Computed values

According to harmonic transition-state theory on RPBE//rev-vdW-DF2, the reaction Ru(C2H5)Cp(CO)2* → Ru(C2H5)(CO)2* + (Cp)* on Ru(0001) precovered with 10.1 O per nm² (cell cross-section 1.59 nm^2) (remark: a lower path may have been missed; DFT didn't follow the whole path; may be too fast, as any rise to the separated fragments isn't counted; the reactant is unbound in this method, so this means little) has a log10 k_f(200 °C) in s⁻¹ of 9.4, a log10 k_f(300 °C) in s⁻¹ of 10.5 and a log10 k_f(400 °C) in s⁻¹ of 11.2.

At the harmonic transition-state theory on optB88-vdW//rev-vdW-DF2 level, HCOOH* → CHOH* + O* on Ir(100) (remark: the same calculation in rev-vdW-DF2 missed its lab check on barriers) shows a log10 k_f(200 °C) in s⁻¹ of 5.7, a log10 k_f(300 °C) in s⁻¹ of 6.8, a log10 k_f(400 °C) in s⁻¹ of 7.5, a log10 of the backward rate constant in site⁻¹ s⁻¹ at 300 °C and unit coverages of 6.2 and a log10 γ at 300 °C, γ = reaction probability per gas-surface collision of -2.3.

According to harmonic transition-state theory on r2SCAN+rVV10//rev-vdW-DF2, SiH4* + Cl* → SiH3* + HCl* on Rh(211) (5.6 Cl/nm² precoverage) (cell cross-section 1.07 nm^2) (remark: the same calculation in rev-vdW-DF2 missed its lab check on clean surfaces' barriers; an adsorbed state may be short-lived; only a state on top of the layer, and a chemisorbed one may have been missed; it may split as it lands; only an estimate, as no saddle converged; the slab's lower magnetic state isn't used) has a log10 of the forward rate constant in site⁻¹ s⁻¹ at 200 °C and unit coverages of 9.1, a log10 of the forward rate constant in site⁻¹ s⁻¹ at 300 °C and unit coverages of 9.4 and a log10 of the forward rate constant in site⁻¹ s⁻¹ at 400 °C and unit coverages of 9.6.